First-principles data

- trigonal Sr3TaTi2O9 in P-3m1, neutral point defect V_Sr (site 2 of 2), 30-atom host supercell: DFT-r2SCAN average outward relaxation of the first-neighbor shell around the defect 0.039 Å, largest host-atom relaxation distance 0.158 Å
- TiNb in I4/mmm, neutral Nb-on-Ti antisite (next to 6 Nb and 8 Ti), 32-atom cell: DFT-r2SCAN (remark: doubtful: the result may have an error that comes from the set-up or the analysis) average outward relaxation of the first-neighbor shell around the defect -0.005 Å
- orthorhombic TaNb2Mo2Si10 in Fmmm, neutral point defect V_Mo, 45-atom host supercell: DFT-r2SCAN average outward relaxation of the first-neighbor shell around the defect -0.026 Å, largest host-atom relaxation distance 0.102 Å
- MnFeB2 in Amm2, neutral Mn-on-Fe antisite, 24-atom cell: DFT-r2SCAN average outward relaxation of the first-neighbor shell around the defect -0.006 Å, largest host-atom relaxation distance 0.022 Å